tetragonal Mo2B(001) contact on cubic MgSe(100)
functional: r2SCAN+rVV10 with HSE06 band edges
remark: this method failed a lab check: a barrier's change between two metals on one substrate
electron Schottky barrier: -0.580 eV
hole Schottky barrier: 3.12 eV

tetragonal HfO2(101)/rhombohedral Bi2Se3(0001) heterointerface
functional: r2SCAN+rVV10 with HSE06 band edges
E_v(film) - E_v(substrate): -2.40 eV
E_c(film) - E_c(substrate): 3.69 eV

hexagonal Sc5Ge3(0001)/bcc W(110) junction, fit 2
functional: r2SCAN+rVV10
work per unit area to separate the interface into two free surfaces: 3.62 J m⁻²
minimum distance across the interface d_min: 2.48 Å
Φ(film) − Φ(substrate): -0.794 eV

Fm-3m Ni(100) on P4/nmm SrTiN2(001)
functional: r2SCAN+rVV10
remark: this method failed a lab check: work of separation
work per unit area to separate the interface into two free surfaces: 1.36 J m⁻²

orthorhombic BaZnOS(110)/SiC(110) [F-43m] junction
functional: r2SCAN+rVV10
work per unit area to separate the interface into two free surfaces: 3.10 J m⁻²
minimum distance across the interface d_min: 1.65 Å
dipole potential step across the interface: -1.46 eV

F-43m GaSb(110) on P42/mnm MgH2(110), fit 2
functional: r2SCAN+rVV10
work per unit area to separate the interface into two free surfaces: 0.445 J m⁻²
minimum distance across the interface d_min: 1.61 Å
dipole potential step across the interface: 0.679 eV

β-Mo2N(101) contact on orthorhombic BaSiO3(001)
functional: r2SCAN+rVV10 with HSE06 band edges
remark: this method failed a lab check: a barrier's change between two metals on one substrate
electron Schottky barrier: 1.75 eV
hole Schottky barrier: 4.71 eV

cubic ZnS(110)/tetragonal BaAu2O4(112) junction
functional: r2SCAN+rVV10
minimum distance across the interface d_min: 1.64 Å

pyroxene-type BiGaO3(001) surface
functional: r2SCAN
surface energy σ: 0.7 J m⁻²

cubic YPd3(111) contact on trigonal ZrS2(0001)
functional: r2SCAN+rVV10 with HSE06 band edges
remark: this method failed a lab check: a barrier's change between two metals on one substrate
electron Schottky barrier: 0.248 eV
hole Schottky barrier: 1.42 eV

Al0.125Ga0.875N/In0.1875Al0.8125N heterojunction, strained to GaN (0001)
functional: HSE06 + spin-orbit coupling
E_c(second layer) - E_c(first layer): 0.158 eV
theoretical E_g(first layer): 3.47 eV

Im-3m Mo(111) on P-3m1 CaMg2Sb2(0001)
functional: r2SCAN+rVV10 with HSE06 band edges
remark: this method failed a lab check: a barrier's change between two metals on one substrate
electron Schottky barrier: 0.185 eV
hole Schottky barrier: 0.989 eV

γ′-Cu3Al(021)/hexagonal Ba4Ta2O9(0001) junction
functional: r2SCAN+rVV10
minimum distance across the interface d_min: 3.16 Å
dipole potential step across the interface: 1.28 eV

cubic BaF2(110)/orthorhombic YAlO3(100) heterointerface, fit 2
functional: r2SCAN+rVV10 with HSE06 band edges
E_v(film) - E_v(substrate): -3.28 eV
E_c(film) - E_c(substrate): -1.80 eV

orthorhombic CsCuO(100)/tetragonal HfO2(001) heterointerface
functional: r2SCAN+rVV10 with HSE06 band edges
E_v(film) - E_v(substrate): 3.54 eV
E_c(film) - E_c(substrate): -0.578 eV

hexagonal Ru(0001) contact on α-BaCu2S2(001)
functional: r2SCAN+rVV10 with HSE06 band edges
remark: this method failed a lab check: a barrier's change between two metals on one substrate
electron Schottky barrier: 1.45 eV
hole Schottky barrier: 0.586 eV

cubic ZrRu(100)/PbFCl-type BaHBr(001) junction
functional: r2SCAN+rVV10
minimum distance across the interface d_min: 2.66 Å
dipole potential step across the interface: 0.114 eV

monolayer CF stacked on monolayer Mo0.25W0.75Te2
functional: HSE06 with r2SCAN's spin-orbit shift
theoretical E_g(bottom layer): 1.22 eV
theoretical E_g(top layer): 4.91 eV

L12 ScRh3(100)/fcc Rh(100) junction, fit 2
functional: r2SCAN+rVV10
work per unit area to separate the interface into two free surfaces: 5.78 J m⁻²
minimum distance across the interface d_min: 2.65 Å
Φ(film) − Φ(substrate): -0.228 eV

cubic Ni3Ge(100)/cubic Ca(100) junction
functional: r2SCAN+rVV10
work per unit area to separate the interface into two free surfaces: 2.61 J m⁻²
minimum distance across the interface d_min: 2.47 Å
Φ(film) − Φ(substrate): 2.23 eV

rhombohedral BaTiO3(11-20)/orthorhombic LaInO3(100) junction
functional: r2SCAN+rVV10
work per unit area to separate the interface into two free surfaces: 2.60 J m⁻²
minimum distance across the interface d_min: 1.91 Å
dipole potential step across the interface: 0.0889 eV

C15 LuIr2(111)/hexagonal BN(0001) junction
functional: r2SCAN+rVV10
remark: this method failed a lab check: work of separation
work per unit area to separate the interface into two free surfaces: 0.599 J m⁻²

Tl/InP(100) contact
functional: r2SCAN with HSE06 band edges
remark: this method failed a lab check: a barrier's change between two contacts on one III–V crystal; this method failed a lab check: a barrier's change between two nitrides or other such compounds on Si or Ge
electron Schottky barrier: 0.637 eV
hole Schottky barrier: 0.699 eV

rhombohedral RbLaSe2(10-14)/cubic BaSnO3(100) heterointerface
functional: r2SCAN+rVV10 with HSE06 band edges
E_v(film) - E_v(substrate): 1.68 eV
E_c(film) - E_c(substrate): 1.96 eV